DFT results

With r²SCAN, we obtain for Ni₃Sn₄ [#12] (Ni3Sn4-type structure, axes b < c < a, β = 105°, in shear on (100) along [010], other stresses relaxed) (remark: not checked against measurements) an engineering shear strain at the peak stress of 24.5 %.

Calculations on SnO₂ [#136] (rutile structure, shear on the (110) plane in the [001] direction, remaining stresses relaxed to zero) with PBEsol (remark: not checked against measurements) yield an engineering shear strain at the peak stress of 28 %.

Calculations on NbP [#109] (NbAs-type phase, under pure shear stress on (001) along [110]) with RPBE (remark: not checked against measurements) yield an engineering shear strain at the peak stress of 21 %.

Calculations on Ni [Fm-3m] (in shear on (111) along [-1-12], other stresses relaxed) with r²SCAN (remark: not checked against measurements; in PBEsol an instability sets in before the peak) yield an engineering shear strain at the peak stress of 28 %.

With r2SCAN+rVV10, we obtain for HfS₂ [#164] (1T, (0001)[1̄100] shear deformation, relaxed-stress conditions for all other components) (remark: not checked against measurements; the indices depend on the axes' setting, which may be turned 180° about c from the usual one) an engineering shear strain at the peak stress of 12.2 %.

Calculations on NbC [Fm-3m] (in shear on (110) along [1-10], other stresses relaxed) with r²SCAN (remark: not checked against measurements; in r2SCAN an instability sets in before the peak) yield an engineering shear strain at the peak stress of 21 %.

Calculations on InAs [#216] (sheared along [1̄1̄2] on (111), cell otherwise free to relax) with r²SCAN (remark: not checked against measurements) yield an engineering shear strain at the peak stress of 31.5 %.

Calculations on Fe [Im-3m] (in shear on (123) along [-1-11], other stresses relaxed) with PBEsol (remark: not checked against measurements; functionals differ widely for this metal) yield an engineering shear strain at the peak stress of 18.7 %.

With RPBE, we obtain for VSi₂ [#180] (C40, [1̄21̄0](0001) shear, all other σ_ij = 0) (remark: not checked against measurements) an engineering shear strain at the peak stress of 20 %.

With PBEsol, we obtain for HfB2 [P6/mmm] (AlB2-type structure, in shear on (0001) along [2-1-10], other stresses relaxed) (remark: not checked against measurements) an engineering shear strain at the peak stress of 28 %.

With RPBE, we obtain for an ordered alloy with O on 1 of 8 N sites in AlN [P63mc] (wurtzite structure, neutral Al8N7O cell of symmetry Cm, in shear on (10-10) along [-12-10], other stresses relaxed) (remark: not checked against measurements; the structure may change to another form before the highest stress; may be of another magnetic state; the cell distorts with no load, and only one orientation of that was followed; earlier instabilities weren't tested) an engineering shear strain at the peak stress of 24.1 % and a change in the ideal shear strength from the pure host's of -11.7 %.

Calculations on SiO2 [P41212] (α-cristobalite structure, in shear on (011) along [100], other stresses relaxed) with r²SCAN (remark: not checked against measurements; in r2SCAN an instability sets in before the peak) yield an engineering shear strain at the peak stress of 50.7 %.

Calculations on TiB₂ [#191] (AlB₂-type phase, under pure shear stress on (0001) along [21̄1̄0]) with PBEsol (remark: not checked against measurements) yield an engineering shear strain at the peak stress of 28 %.

With r²SCAN, we obtain for BaTiO₃ [#99] (tetragonal perovskite, shear loading on (011) toward [100] with all other stresses fully relaxed) (remark: not checked against measurements; in r2SCAN the structure is unstable, or nearly so, even before it's strained; earlier instabilities weren't tested) an engineering shear strain at the peak stress of 15.8 %.

Calculations on InP [#186] (wurtzite phase, under pure shear stress on the (0001) plane in the [11̄00] direction) with RPBE (remark: not checked against measurements) yield an engineering shear strain at the peak stress of 31.5 %.

With RPBE, we obtain for PdSi [Pnma] (MnP-type structure, axes b < a < c, in shear on (001) along [010], other stresses relaxed) (remark: not checked against measurements; in r2SCAN an instability sets in before the peak) an engineering shear strain at the peak stress of 25.8 %.